DFT results

Q: What does rev-vdW-DF2 give for the surface reaction CH3C(O)N_ads → CH2C(O)N_ads + H_ads on single-crystal Cu(111) (remark: not checked against measurements)?
A: The reaction energy at infinite separation of the adsorbed species is 1.29 eV.

Task: estimate the LAK + Boltzmann transport with a constant mean free path result for LaNiC2 (Amm2) (r2SCAN structure, axes a < b < c) (remark: the same calculation in r2SCAN missed its lab check; a component's sign depends on the scattering that is assumed; so anisotropic that a polycrystal's value can lie far from the mean).
Answer: ordinary Hall effect (OHE) coefficient in a weak a-axis magnetic field at 295 K (negative for electrons) 4.77 ×10⁻¹⁰ m³/C, 295 K ordinary Hall coeff. (low field, B along b, − for electrons, + for holes) -1.54 ×10⁻¹⁰ m³/C, initial slope dρ_H/dB of the ordinary Hall resistivity at 295 K for B ∥ c (negative if electron-like) -0.633 ×10⁻¹⁰ m³/C and ordinary Hall coefficient R_0 in the weak-field limit at 295 K, averaged over directions (negative for electron-like carriers) 0.868 ×10⁻¹⁰ m³/C

Task: estimate the HSE06 (partly with r2SCAN force constants) + T-matrix and Boltzmann transport result for beryllium at the aluminum position in alpha-alumina (R-3c, rhombohedral) (charge -1, Be relaxed off the site, no free-carrier scattering, 1e20 defects/cm³, averaged over directions) (remark: the same calculation in r2SCAN missed its lab check on dopants that give free carriers).
Answer: lattice thermal conductivity at 300 K with defect scattering from the mass difference only 36.4 W/mK

Q: What does LAK + Boltzmann transport with a constant mean free path give for cubic Zr3Cu2Zn (Fd-3m, cubic) (r2SCAN structure) (remark: the same calculation in r2SCAN missed its lab check)?
A: The apparent Hall density at T = 295 K based on the magnitude of the average R_H is 5.27 ×10²² cm⁻³ and the Hall mobility μ_H at 295 K per nanometer of mean free path is 0.650 cm²/Vs.